{"formula": "LaMg₆Ag₆", "sg": "Immm, no. 71", "xc": "DFT (r2SCAN)", "unscreened plasma energy of free electrons [eV]": 4.02, "lowest plasmon [eV]": 9.06, "plasmonic quality −ε1/ε2 at 633 nm": 1.6, "sunlight absorbed by an opaque piece [%]": 22, "daylight through a 10 nm film [%]": 37, "width of hyperbolic range [eV]": 0.00}
{"formula": "Zr₂IrZn₆", "sg": "P3̄m1, no. 164", "xc": "DFT (r2SCAN)", "field gradient Vzz (Zr) [×10²¹ V/m²]": 6.31, "field gradient's asymmetry (Zr)": 0.00, "quadrupole coupling size (Zr) [MHz]": 26.8, "highest NQR line (Zr) [MHz]": 8.05, "field gradient Vzz (Zn) [×10²¹ V/m²]": -2.94, "field gradient's asymmetry (Zn)": 0.16}